Sc2NO in R-3m, neutral scandium vacancy defect, pure-element reservoirs, 28-atom supercell | HSE06 (remark: doubtful: it includes the strain energy of another functional's geometry) | formation energy: 1.9 eV
NbRhP in Pnma, neutral phosphorus vacancy defect, pure-element reservoirs, 24-atom supercell | r²SCAN | formation energy: 3.0 eV
In3Ga3S2Te4 in Cm, Pb substituting for Ga (site 2 of 3), 1 in 9 | LDA | substitution energy: 0.8 eV
Pb5S2SeTe2 in C2/m | PBEsol (remark: doubtful) | hole mass (harmonic mean over directions): 0.118 m_e
Al3NP2 in P3m1, neutral phosphorus-on-aluminum antisite (site 1 of 6), pure-element reservoirs, 48-atom supercell | vdW-DF-C09 (remark: doubtful: it includes the strain energy of another functional's geometry) | formation energy: 2.2 eV
Bi4As2S3 in P-3m1 | r2SCAN+D3(BJ) | lattice constant a: 4.104 Å | lattice constant c: 16.23 Å
Si2CN4 in Aea2, platinum substitutional on silicon, with 12.5% platinum | HSE06 | lattice constant a: 5.499 Å | lattice constant b: 13.65 Å | lattice constant c: 4.882 Å | mean distance from the doped site to its 4 nearest neighbours: 2.005 Å
La2InGa in P4/mmm | PBEsol+D3(BJ) | density of states within about 0.2 eV of the Fermi level: 0.634 states/eV per atom | mean Fermi velocity: 3.262 10⁵ m/s
Hf3B2Bi in P63/mmc, neutral interstitial nitrogen, pure-element reservoirs, 36-atom supercell | HSE06 (remark: doubtful: it includes the strain energy of another functional's geometry) | formation energy: -0.6 eV
ilmenite CdSnO3 in R-3, Re substituting for Cd, 1 in 8 | HSE06 (remark: doubtful: it includes the strain energy of another functional's geometry) | substitution energy: 3.9 eV
B2 CoSi, tungsten substitutional on cobalt, site fraction 1/16 | r²SCAN | density of states within about 0.4 eV of the Fermi level: 0.289 states/eV per atom | spin polarisation near the Fermi level: -16.75 % | net spin moment of the cell: 12.66 μB | largest spin moment on one atom: 0.994 μB
Fe2AlSi in P4/mmm, (110)-oriented surface, slab thickness = 3.9 Å | MGGAC | work function: 4.5 eV
BaCoGa4 in Pmma | HSE06 | density of states within about 0.4 eV of the Fermi level: 0.341 states/eV per atom
Nb4GaGe in P4/mcc | PBEsol | formation energy: -0.4 eV/atom
PtIn5 in I4/mcm | PBEsol | volume: 23 Å³/atom
B4PAs2Sb in R3m, neutral Sb-on-P antisite, 32-atom cell | r²SCAN | mean outward shift of the defect site's first shell of neighbours: 0.170 Å | largest shift of a host atom: 0.229 Å
CoNi3Cu2 in P-3m1, (0001)-oriented surface, slab thickness = 18.2 Å | PBEsol | surface energy: 2.4 J/m2
ZrIn3 in I4/mmm, neutral interstitial hydrogen, 36-atom simulation cell | HISS | density of states within about 0.4 eV of the Fermi level: 0.257 states/eV per atom
monoclinic In2Ge2O7, lithium substitutional on indium, site fraction 1/6 | HSE06 | computed gap between filled and empty levels: 1.738 eV | net spin moment of the cell: 2 μB | largest spin moment on one atom: 0.749 μB
PuB2C in R-3m, neutral boron vacancy defect, 24-atom simulation cell | r²SCAN | density of states within about 0.4 eV of the Fermi level: 0.638 states/eV per atom | spin polarisation near the Fermi level: 64.58 % | net spin moment of the cell: 28.49 μB | largest spin moment on one atom: 4.280 μB
VPd5Cu4 in P4/mmm, (110)-oriented surface, slab thickness = 8.5 Å | r²SCAN | mean distance to the nearest neighbour: 2.548 Å | distance between the film's outermost nuclei: 6.675 Å | shortest distance between two atoms: 2.500 Å
LiZrMn2Se6 in P-3m1, neutral lithium-on-manganese antisite, pure-element reservoirs, 30-atom supercell | HSE06 (remark: doubtful: it includes the strain energy of another functional's geometry) | formation energy: 0.9 eV
MgMnSe2O8 in I-4m2, neutral magnesium-on-selenium antisite (site 2 of 2), pure-element reservoirs, 36-atom supercell | r2SCAN+rVV10 (remark: doubtful: it includes the strain energy of another functional's geometry) | formation energy: -1.4 eV
La3Rh4Ga2 in C2/m | SOGGA (remark: doubtful: it includes the strain energy of another functional's geometry) | formation energy: -0.7 eV/atom